Calculations on a Se-on-O substitution in HfSiO4 (I41/amd) with DD-RSH-CAM yield a distance between Se and its nearest neighbor Si in the +1 charge state of 2.16 Å, an off-centre displacement of the Se atom at charge +1 of 0.37 Å, a distance between Se and its nearest neighbor Si in the 0 charge state of 2.08 Å, an off-centre displacement of the Se atom at charge 0 of 0.39 Å, a distance between Se and its nearest neighbor Si in the -2 charge state of 2.41 Å and an off-centre displacement of the Se atom at charge -2 of 0.30 Å.